Formula	Symmetry	Case	Method	VBM depth below vacuum [eV]
Bi2Te2S	-	two-dimensional crystal	HSEsol	6.01
InGaSb2	P3m1	(11-20) surface, 8.9 Å film	DFT (r2SCAN)	4.96
Sc2TiSiO7(010)	Cm, No. 8	t_film = 13.0 Å	DFT (r2SCAN)	6.49
1T-SnSe2	P-3m1, No. 164	two-dimensional crystal, 2-layer stack	HSEsol	6.51